compound & space group & theory & result \\
\hline
TiCrGe & P-62m, no. 189 & r2SCAN & magnitude of C_Q(Cr) 4.01 MHz; highest nuclear quadrupole resonance frequency of chromium 2.09 MHz \\
CaPuBr6 & R-3, no. 148 & r2SCAN+rVV10 & magnetization M 0.50 μ_B/atom \\